Simulation summary

MACE-MPA-0 (machine-learned potential) gives Ir2Co5 (R-3m, rhombohedral) a bulk modulus B0 of 245 GPa. GGA-PBEsol gives Hf5In3 (P4/mmm, tetragonal) a bulk modulus B0 of 102 GPa. GGA-PBEsol predicts that Cs4BeAsP (R3m, rhombohedral) has a bulk modulus B0 of 15 GPa. EAM (force field) predicts that Ag3Cu4 (Cm) has a bulk modulus B0 of 130 GPa. GGA-PBEsol predicts that K4ZnAsP (R3m, rhombohedral) has a bulk modulus B0 of 17 GPa. GGA-PBEsol gives Mn4ZnGaC2 (P-6m2) a bulk modulus B0 of 181 GPa. GGA-PBEsol gives AgCu5 (P4/mmm, tetragonal) a bulk modulus B0 of 156 GPa. GGA-PBEsol gives W2B3 (Imm2, orthorhombic) a bulk modulus B0 of 343 GPa.